Simulation summary

LiMgBN2 (I-4m2, tetragonal); HSE06 hybrid DFT; band gap by HSE06: 3.82 eV
SrHfN2 (P4/nmm, tetragonal); HSE06 hybrid DFT; computed least direct gap: 2.60 eV
Ca4Mn2As2Te3 (P-3m1, trigonal); r2SCAN meta-GGA; density: 4.43 g/cm³; energy above competing phases: 20 meV/atom; cohesive energy: 3.93 eV/atom
Cs4PdSn4 (P42/n, tetragonal); r2SCAN meta-GGA; density: 4.66 g/cm³; energy above competing phases: 39 meV/atom; cohesive energy: 2.60 eV/atom
Cs2NiFeO4 (I-4, tetragonal), double counting: fixed, kelvin: 600; PBEsol+DMFT at 600 K with a fixed double counting, paramagnetic; paramagnet's largest lasting local moment along one axis by DMFT: 3.5 μB; largest instantaneous local moment along one axis by DMFT: 3.66 μB
BeB6As3 (R-3); r2SCAN meta-GGA; formation energy: 0.0 eV/atom
Li2BeSe2 (P-4m2, tetragonal); HSE06 hybrid DFT; volume: 17 Å³/atom
LiGdSn (P-62m); r2SCAN meta-GGA; formation energy: -0.7 eV/atom
LiMn2(PO4)2 (P1, triclinic); r2SCAN+U; computed band gap: 0.5 eV
Li12Al2Si3 (R-3m, rhombohedral); GGA-PBE; density: 1.44 g/cm³; energy above competing phases: 22 meV/atom; cohesive energy: 2.56 eV/atom; states at Fermi level: 0.23 per eV per atom
K3OsO5 (P3121, trigonal); r2SCAN meta-GGA (remark: the crystal is unstable); energy to give off O2: 3.81 eV per molecule
ZrHg2GeTe (P4/nmm, tetragonal); r2SCAN meta-GGA; shear modulus: 23 GPa; Young's modulus: 57 GPa
RaFeSi2O6 (P4/mmm, tetragonal); r2SCAN+U; density: 4.79 g/cm³; energy above competing phases: -1 meV/atom
CsCl-type YbAg; r2SCAN meta-GGA; density: 9.86 g/cm³; energy above competing phases: -34 meV/atom; cohesive energy: 2.79 eV/atom; states at Fermi level: 1.02 per eV per atom; vs measured: density = 9.36 g/cm³ (high-temperature form, CsCl type, X-ray density, X-ray diffraction)
ZnNi2O4 (I41/amd, tetragonal); r2SCAN+U; density: 5.93 g/cm³; energy above competing phases: -26 meV/atom
Fe2AlTe4 (Fd-3m, cubic); r2SCAN meta-GGA; largest atomic moment: 3.25 μB; magnetisation: 0.44 T; size of the spin polarisation at Fermi level: 77 %; lead of parallel spins over the best other order: 11 meV per magnetic atom
cubic lanthanum manganese oxide; r2SCAN meta-GGA; net magnetic moment: 0.8 μB/atom
monoclinic BaBiO3 (C2/m); HSE06 hybrid DFT; formation energy: -1.8 eV/atom
Na3GdI6 (C2/m); GGA-PBE; computed band gap: 1.5 eV
K6Ti2S9 (P2, monoclinic); r2SCAN+rVV10; formation energy: -1.4 eV/atom
P5Te (C2/m); r2SCAN+rVV10; computed excess of a free layer's least direct gap over its band gap: 0.32 eV; depth of a free layer's highest filled level below the vacuum's: 4.79 eV; step in the vacuum level across a free layer: 0.00 eV; computed excess of a free layer's band gap over the crystal's: 0.71 eV; net moment of a free layer: 0 μB per nm²
PbCuO3 (Cc, monoclinic); r2SCAN meta-GGA; spin polarisation of a current along its best direction: 0.0 %; largest altermagnetic splitting: 0.00 eV; mean altermagnetic splitting: 0.000 eV; lead of the best altermagnetic order over the best other: -21.3 meV per magnetic atom
CrMoO4 (Cmmm, orthorhombic), transition: Curie; PBE+U fit to orders, Monte Carlo; Curie temperature by the fit to orders: 234 K
RbNi4O8 (P21/m, monoclinic); r2SCAN+rVV10 (remark: the magnetic order is undecided); largest atomic moment: 0.79 μB; magnetisation: 0.08 T